{"formula": "tetragonal K1 Mg1 Sb1", "sg": "P4/nmm", "xc": "DFT-LDA", "remark": "doubtful: it includes the strain energy of another functional's geometry", "formation energy per atom [eV/atom]": -0.63}
{"formula": "fergusonite lutetium orthoniobate", "sg": "C2/c", "xc": "SevenNet-0 (machine-learned potential)", "formation energy per atom [eV/atom]": -3.16}
{"formula": "tetragonal Mn1 Rb1 Se2", "sg": "I-4m2", "xc": "AM05", "formation energy per atom [eV/atom]": -0.59}
{"formula": "monoclinic ordered Sn0.2Ge0.7Si0.1", "sg": "Cm", "xc": "AM05", "formation energy per atom [eV/atom]": 0.04}
{"formula": "tetragonal ordered Mg0.5Cd0.5Pt", "sg": "I4/mmm", "xc": "HSE06 hybrid DFT", "formation energy per atom [eV/atom]": -0.73}
{"formula": "monoclinic Al2 Ga1 Zn2", "sg": "P2/m", "xc": "r²SCAN+rVV10", "remark": "doubtful: it includes the strain energy of another functional's geometry", "formation energy per atom [eV/atom]": 0.15}
{"formula": "trigonal Hf2 S5 Te1 W1", "sg": "P3m1", "xc": "HSE06+D3(BJ)", "formation energy per atom [eV/atom]": -1.18}
{"formula": "triclinic Ag2 Al2 S1 Se2 Te1", "sg": "P1", "xc": "DFT-LDA", "remark": "doubtful: it includes the strain energy of another functional's geometry", "formation energy per atom [eV/atom]": -0.53}
{"formula": "Na2CdSnBr6", "sg": "R3", "xc": "r2SCAN meta-GGA", "formation energy per atom [eV/atom]": -1.37}
{"formula": "trigonal Au2 Ga2 Sc1 Y1", "sg": "P-3m1", "xc": "r2SCAN meta-GGA", "formation energy per atom [eV/atom]": -0.87}
{"formula": "tetragonal F1 H5 K2 Mg1 Zn1", "sg": "I4mm", "xc": "DFT (PBEsol)", "formation energy per atom [eV/atom]": -0.65}
{"formula": "ScRhPdCu", "sg": "Pmmm", "xc": "PET-OMat-S (machine-learned potential)", "formation energy per atom [eV/atom]": -0.64}
{"formula": "trigonal Ca2 F6 Mg1", "sg": "P-31m", "xc": "RPA@r²SCAN", "formation energy per atom [eV/atom]": -3.93}
{"formula": "KTlSi", "sg": "P-6m2", "xc": "DFT (PBEsol)", "formation energy per atom [eV/atom]": 0.10}
{"formula": "cubic Ni1 Rh1 Ti6", "sg": "Pm-3", "xc": "r²SCAN+rVV10", "formation energy per atom [eV/atom]": -0.31}
{"formula": "tetragonal N1 O1 Sr1 Y1", "sg": "P4/mmm", "xc": "SCAN", "formation energy per atom [eV/atom]": -2.39}
{"formula": "orthorhombic Al2 As1 O8 P1", "sg": "Cmmm", "xc": "SevenNet-l3i5 (machine-learned potential)", "formation energy per atom [eV/atom]": -2.11}
{"formula": "rhombohedral C1 O1 Ti2", "sg": "R3m", "xc": "HSE06 hybrid DFT", "remark": "doubtful: it includes the strain energy of another functional's geometry", "formation energy per atom [eV/atom]": -1.86}
{"formula": "monoclinic Ca1 Ga2 Mg2 N4", "sg": "Cm", "xc": "r2SCAN meta-GGA", "formation energy per atom [eV/atom]": -0.83}
{"formula": "orthorhombic cobalt arsenide sulfide", "sg": "Pmn2_1", "xc": "DFT-LDA", "remark": "doubtful: it includes the strain energy of another functional's geometry", "formation energy per atom [eV/atom]": -0.65}
{"formula": "trigonal Ba3 O9 Pb1 Sn2", "sg": "P-3m1", "xc": "r²SCAN+rVV10", "formation energy per atom [eV/atom]": -2.36}
{"formula": "hexagonal disodium diselenide", "sg": "P-62m", "xc": "DFT (PBEsol)", "formation energy per atom [eV/atom]": -0.80, "experimental value": "formation enthalpy -46.4 kcal/mol (298 K)"}
{"formula": "monoclinic Cl4 Mo1 O1 Tl1", "sg": "C2", "xc": "r²SCAN+rVV10", "formation energy per atom [eV/atom]": -1.43}
{"formula": "orthorhombic Ba1 F6 Sr1 Zn1", "sg": "Imm2", "xc": "GAM", "remark": "doubtful: it includes the strain energy of another functional's geometry", "formation energy per atom [eV/atom]": -3.28}